DFT results

PBE gives NiCoAl (space group F-43m, #216) a density of states N(E) averaged over approximately EF ± 0.2 eV of 1.564 states/eV per atom, an avg. Fermi velocity vF of 1.669 10⁵ m/s, a spin polarization near EF of -65.87 % and a largest on-site spin moment of 0.736 μB.

PBEsol predicts that ZnSnN2 (space group P-6m2, #187) (remark: doubtful) has a density of states N(E) averaged over approximately EF ± 0.4 eV of 0.106 states/eV per atom.

PBEsol gives a (110)-oriented rock-salt TlBr surface (space group Fm-3m, #225) (4.6 Å thick) an avg. NN distance rNN of 3.044 Å, a film thickness measured between the outermost atomic centers of 2.313 Å and a minimum atomic pair distance r_min of 3.044 Å.

PET-MAD-S 1.6 (machine-learned potential) predicts that the (11-20) surface of PtAs (space group P63/mmc) (7.8 Å film) has a surface energy of 0.71 J m⁻².